- wurtzite ZnO in P63mc, Cu on Zn's site next to a vacancy of Zn, charge +1, spin 2, about C1 symmetry: r²SCAN on HSE06 geometries (remark: the ground state is unsure; sensitive to the k-mesh) total spin-up minus spin-down population of the Cu atoms 0.91 electrons, total spin-up minus spin-down population of the O atoms 2.86 electrons, total spin-up minus spin-down population of the Zn atoms 0.23 electrons
- Σ25 (534)[11-2] symmetric tilt grain boundary in bcc Mo: PBEsol + Landauer transport (remark: the same calculation in r2SCAN missed its lab check) ASR (area-specific resistance) 0.747 fΩ m², average electron reflection coefficient 48.2 %, specific Landauer conductance (per unit area) 0.6452 ×10¹⁵ S/m²
- bare monoclinic HfO2(-111), C atom (bonded to 2 H, C and Al; C-C 1.54 Å, C-Al 1.98 Å) of intact adsorbed AlEt3, coverage 0.76 per nm²: HSE06 ΔSCF on r²SCAN+rVV10 geometries (remark: not checked against measurements) XPS chemical shift of C 1s with respect to C bound to 2 H, C and Al in gaseous triethylaluminium -1.25 eV
- Cu adatom on a free-standing 1H-MoS2 monolayer with a single top-side S vacancy, biaxially stretched by 6%: RPBE on r²SCAN+rVV10 geometries (remark: the same calculation in r2SCAN+rVV10 missed its lab check) binding energy at the global-minimum site with respect to the free atom, positive if bound 2.96 eV, penetration transition-state energy vs. free atom -1.07 eV, most favourable site energy, adatom on the perfect sheet taken as zero -1.59 eV, energy at the through-sheet saddle point with respect to an adatom on the defect-free sheet 0.30 eV
- gaseous ScBr3, 10 Pa in 100 Pa of N2: PBE0-D3(BJ) (remark: not checked against measurements) log10 f_monomer at equilibrium, formula-unit basis, 100 °C -6.9, log10 f_monomer at equilibrium, formula-unit basis, 200 °C -4.0, log10 f_monomer at equilibrium, formula-unit basis, 300 °C -2.2, log10 f_monomer at equilibrium, formula-unit basis, 400 °C -0.8
- diamond cubic silicon in Fd-3m, interstitial calcium (Ca_{i}), net spin 0 μB at charge +2 and 1 μB at charge +1: r2SCAN meta-GGA (remark: other motions may carry the capture; the carrier changes its orbital on the way; depends on the cell's size; such barriers missed their lab check, and real ones can be far lower) Marcus barrier for electron capture in charge state +2 0.83 eV
- elementary step CH3CH2OH* + Cl* → CH3CH2O* + HCl* on Cu(111): r²SCAN+rVV10//rev-vdW-DF2 (remark: the same calculation in rev-vdW-DF2 missed its lab check; a lower minimum lies just before the saddle) E_a relative to separately adsorbed reactants 1.19 eV
- alpha-quartz SiO2 in P3221, Os on Si's site, net spin 2 μB at charge 0 and 3 μB at charge -1, in a metastable form at charge 0: HISS (remark: a lower electronic state was found; such values missed their lab check) emission linewidth at 0 K for electron capture by the 0 charge state 0.65 eV, PL FWHM (0 K, hole capture, initial charge -1) 0.65 eV
- Ar + Os system (two neutral atoms in free space), lowest electronic state found, relative to the separate atoms: scalar-relativistic CCSD(T) (remark: not checked against measurements; lacks spin-orbit coupling, which matters here) pair potential V(r) at r = 1 Å 141.2 eV, pair potential V(r) at r = 1.1 Å 89.48 eV, pair potential V(r) at r = 1.2 Å 58.06 eV, pair potential V(r) at r = 1.3 Å 38.22 eV, pair potential V(r) at r = 1.4 Å 25.39 eV, pair potential V(r) at r = 1.5 Å 17.03 eV
- CF3C(O)CC(CF3)O* → CC(CF3)O* + CF3CO* on Ru(0001): rev-vdW-DF2 length of the breaking C-C bond at the TS 1.93 Å, imaginary frequency of the transition state (magnitude, rigid slab) 328 cm-1, net Bader charge of the adsorbate at the transition state -1.51 e, zero-point energy contribution to the forward activation barrier -0.05 eV
- fourth transition state in the aqueous cleavage of the Si-N bond of SiH(NH2)2-NHSiH3 (a cluster model of hydrogen-rich nitride or polysilazane) by acid hydrolysis with H3O⁺, 3 further explicit waters, etchant at 1 mol/L, associative path; at this point: Si-O forms: ωB97M-V/SMD//B3LYP-D4 Wiberg index of the scissile Si–N bond to the leaving group 0.70, IAO charge on the central Si atom 1.52 e, IAO charge on the leaving N -1.17 e, Wiberg index for the partially formed Si-O bond 0.14
- AlBr2* dissociation to AlBr* + Br* at the (110) surface of tungsten: optB88-vdW//rev-vdW-DF2 (remark: this method puts whole depositions too far uphill; a bond is so stretched that an adsorbate may be little more than its pieces) ΔE_rxn (species adsorbed separately) -0.38 eV
- gas-phase reaction Ti(OtBu)4 + H2S → Ti(OtBu)3(SH) + tBuOH: transition-state theory on ωB97M-V//PBE0-D3(BJ) (remark: not checked against measurements; the saddle lies below the separated products; the barrier from the reactants' complex may be much higher) log10 of the rate per molecule in s⁻¹ at a co-reactant partial pressure of 100 Pa and 200 °C -2.9, log10 of the rate per molecule in s⁻¹ at a co-reactant partial pressure of 100 Pa and 300 °C -2.1, log10 of the rate per molecule in s⁻¹ at a co-reactant partial pressure of 100 Pa and 400 °C -1.6
- gaseous SnMe(NH2)⁺, doublet, cation of: amido(methyl)tin: ωB97X-D3(BJ) zero-point energy 1.647 eV, lowest vibrational frequency in the harmonic approximation 39 cm-1, highest ν_harm 3678 cm-1
- Cl impurity at the coincidence interface of (110)-oriented Mo and (0001)-oriented Ti, one solute atom per 1.05 nm², matched at 15:14 surface cells, rotated by 0.4°, Ti strained by 1.4% and -0.6%: r2SCAN meta-GGA (remark: not checked against measurements; an idealized interface, with no sites tried inside the Ti; the partner has distorted; a lower, rearranged form isn't counted) minimum segregation energy over all sites, relative to a substitutional site in bulk Mo (negative if bound) -1.96 eV
- SiOCH/Rh(111) interface with fcc Rh and a thin melt-quenched SiOCH layer, layer of 55 atoms per nm², mean of 2 samples, 100 Å² surface cell: PBEsol + Boltzmann transport (remark: the same calculation in r2SCAN missed its lab check; a learned potential made the layer) degree of diffuse electron scattering, 1 - p (0 when purely specular) 0.873, (ρ − ρ_bulk)·d per surface of a thick film 4.56 μΩ cm nm
- corundum (alumina), carbon–carbon defect pair (C_{O}–C_{Al}), charge +3, C1 symmetry, local vibrational mode: the highest of 4, shared by the defect's C and C: r2SCAN meta-GGA (remark: the structure may be metastable in r2SCAN) proportion of the vibrational mode's kinetic energy carried by the defect C with the smaller separation from its closest O 0.66, fractional contribution to the mode's kinetic energy from the defect carbon atom whose nearest oxygen neighbour is further away 0.27, fraction of the mode's kinetic energy on one O atom 1.38 Å from the defect C atom 0.04, vibration angle from the c-axis for the defect C atom that is closer to its nearest O neighbor 64 °
- gas-phase reaction Zn(NMe2)(OiPr) → Zn(NMe2) + OiPr: a collision-limit estimate on PBE0-D3(BJ) (remark: not checked against measurements) log10(k∞,max/s⁻¹) at 200 °C -18.9, log10(k∞,max/s⁻¹) at 300 °C -12.2, log10(k∞,max/s⁻¹) at 400 °C -7.4
- zinc-blende SiGe, interstitial copper (Cu_{i}), an ordered alloy, charge 0, spin 1/2, about Td symmetry, nucleus: Si with 4 Ge at 2.40 Å, 7.21 Å from the atom with the most spin, mean of 4 alike: HSE06 hybrid DFT (remark: probably depends on the cell's size; rough, as it's sensitive to the k-mesh; the isotropic part lacks core polarization) ²⁹Si isotropic hf coupling (A_xx + A_yy + A_zz)/3 -9.23 MHz, ²⁹Si anisotropic HFCC A_aniso (A∥ = A_iso + 2A_aniso) -0.07 MHz
- free-standing (-101) slab of monoclinic (P21/c) ZrO2 with 8 cation layers, at -3% biaxial strain, bare: r²SCAN+rVV10 (remark: not checked against measurements; the k-mesh can miss a band edge) two-surface average ionization energy (IE) 6.56 eV, electron affinity χ (two-surface average) 2.48 eV, theoretical bandgap energy (counting any surface states) 4.09 eV
- InGaZnO4 in P2/m, Al on Ga's site next to N on O's site, Ga and Zn ordered in rows, charge +2, spin 1/2, on the O site with 2 Ga and 2 Zn at a mean 1.99 Å, about Cs symmetry, nucleus: Zn with 3 O at 1.97 to 1.98 Å and 1 N at 2.12 Å, 2.12 Å from the atom with the most spin, mean of 2 alike: PBEsol on HSE06 geometries quadrupole coupling constant of ⁶⁷Zn 16.6 MHz, Voronoi atomic spin population ρ 0.045 electrons
- cubic gold in Fm-3m: r2SCAN meta-GGA (remark: not checked against measurements) bulk ballistic conductance per unit area along [10-1] at 300 K 0.902 ×10¹⁵ S/m²
- the gas-phase dissociative ionization e⁻ + As(OH)3 → As(OH)2⁺ + OH + 2 e⁻: B2GP-PLYP-D3(BJ)//ωB97X-D3(BJ) (remark: not checked against measurements) reaction threshold energy from thermochemistry at 0 K 11.34 eV
- mixed H/I-terminated Ge(111), made from the one-H-per-top-Ge-atom surface by replacing 2.4 H per nm² with I, 1.25 nm² cell: HSE06//r²SCAN+rVV10 (remark: r2SCAN+rVV10 missed its lab check on level shifts) slab VBM vs. vacuum -5.35 eV, CBM of the slab vs. vacuum -4.18 eV
- amorphous In-Ga-Zn-O (In:Ga:Zn = 5:1:3), O atom (bonded to 2 In and 2 Zn; 3.14 Å from the defect) at an O vacancy (charge 0; the missing O was bonded to 1 Ga and 2 Zn; nearest metals Ga at 1.6 Å, Zn at 1.7 Å, Zn at 1.7 Å, Zn at 3.0 Å and Zn at 3.2 Å): LAK on r²SCAN geometries (remark: such values missed their lab check; a learned potential made the glass) ¹⁷O QCC (C_Q) -2.48 MHz
- first intermediate in the aqueous cleavage of the Si-O bond of Si(OPO(OH)2)(OSiH3)2-OSiH3 (a cluster model of SiO2) by HF, 3 further explicit waters, etchant at 1 mol/L, associative path; at this point: adduct: ωB97M-V/SMD//B3LYP-D4 Wiberg index of the scissile Si–O bond to the leaving group 0.67, IAO charge on the central Si atom 1.90 e, IAO charge on the leaving O -0.99 e, Si–F Wiberg index for the newly created bond 0.46
- SiCl(ads) → Cl(ads) + Si(ads) on PtSi(011) (Si termination, cell axes b < a < c): optB88-vdW//rev-vdW-DF2 (remark: not checked against measurements) ΔE_rxn (species adsorbed separately) -0.22 eV
- Cl on S's site beside a vacancy of S across the layer in free-standing monolayer 2H-MoS2: rev-vdW-DF2 (remark: not checked against measurements) pairing energy (positive if bound) for neutral defects 0.56 eV
- Co_Al substitution at the Σ3 (112)[1-10] STGB in CsCl-type RuAl, 1.15 solute atoms per nm²: RPBE (remark: not checked against measurements) most-stable-site segregation energy, bulk RuAl same-site reference, negative when bound -0.45 eV
- hexagonal SrPd5 in P6/mmm, (11-20) top surface, current in that plane and perpendicular to [0001], single crystal with fully diffuse surfaces: r²SCAN + a Boltzmann size-effect model (remark: not checked against measurements; its bulk resistivity comes from a calculation that missed its lab check) electrical resistivity at T = 295 K for a square cross-section interconnect line with 5 nm width 42.7 micro-ohm cm, electrical resistivity at T = 295 K for a square cross-section interconnect line with 10 nm width 32.3 micro-ohm cm, electrical resistivity at T = 295 K for a square cross-section interconnect line with 20 nm width 27.0 micro-ohm cm
- amorphous In-Ga-Zn-O (In:Ga:Zn = 4:1:1), O atom (bonded to 4 In; 2.78 Å from the defect) at an O vacancy holding one H (charge -1; as H on metal; the missing O was bonded to 3 In and 1 Ga; nearest metals In at 2.2 Å, In at 2.2 Å, Ga at 2.6 Å, In at 2.9 Å and In at 3.0 Å): r2SCAN meta-GGA (remark: not checked against measurements; a learned potential made the glass; metals trap two of the electrons, and in HSE06 such forms are almost never as stable as charge +1; includes a lasting rearrangement of the glass; without the cell's charged background, about 0.2 eV higher per unit of positive charge; with the core hole its sign may differ) initial-state O 1s binding energy relative to the average for oxygen in the defect-free film 0.03 eV, initial-state contribution to the O 1s binding energy shift, referenced to the same atom with no defect present 0.00 eV
- Si DB backed by three O atoms near the Si0.75Ge0.25(110)/SiO2 interface, Si0.75Ge0.25 strained to Si, 4.3 Å into the amorphous SiO2 from interface 2, total charge 0, reaction: Si• + H2O → Si-OH + H: LC-ωPBE (remark: one path at one site in one model; an end point may not be fully relaxed; not checked against measurements) formation energy of the initial state from the neutral dangling bond and gas-phase H2O 0.09 eV, apparent activation energy relative to the separated neutral dangling bond and gas-phase H2O 0.51 eV, E_FS − E(DB⁰) − E(H2O, gas) -0.60 eV